Simulation summary

Task: estimate the PBE0-D3(BJ)//ωB97X-D3(BJ) result for dissociative electron attachment to gas-phase FeCl(CO)2 yielding Cl⁻ and Fe(CO)2 (remark: not checked against measurements; the double hybrid and the other functionals disagree; a ground state's spin is unsure).
Answer: thermochemical reaction threshold ΔE(0 K) 0.71 eV

Q: What does harmonic transition-state theory on optB88-vdW//rev-vdW-DF2 give for BN_ads → B_ads + N_ads on RhAl(110), Al/Rh-terminated (remark: the same calculation in rev-vdW-DF2 missed its lab check on barriers)?
A: The log10 k_fwd (s⁻¹) at 200 °C is -5.6, the log10 k_fwd (s⁻¹) at 300 °C is -2.3, the log10 k_fwd (s⁻¹) at 400 °C is 0.0 and the log10 kb (s⁻¹ per site, unit coverages) at 300 °C is 5.5.